With PET-OMAD-S (machine-learned potential), we obtain for HfPt2SeS4Te (Cm, No. 8) (remark: doubtful: it includes the strain energy of another functional's geometry) a mixing energy relative to HfPt2Se5Te and HfPt2S5Te in the Cm structure of -15.09 meV atom⁻¹. With PET-OMAD-S (machine-learned potential), we obtain for HfPt2Se2S3Te (Cm, No. 8) (remark: doubtful: it includes the strain energy of another functional's geometry) a mixing energy relative to HfPt2Se5Te and HfPt2S5Te in the Cm structure of -7.623 meV atom⁻¹.